Task: estimate the RPBE result for Pt3Au/Ir(111) (ε = +1.5%, T = 120 °C).
Answer: minimum energy change for swapping with a second-layer atom 0.84 eV

Q: What does PBE give for a slab of Pd3Rh on Ru(0001) with an interlayer of iridium (strained by +2%)?
A: The minimum energy change for swapping with a second-layer atom is 0.26 eV, the OH scaling-relation residual is -0.16 eV, the oxygen reduction overpotential is 1.33 V and the overpotential for HER is 0.39 V.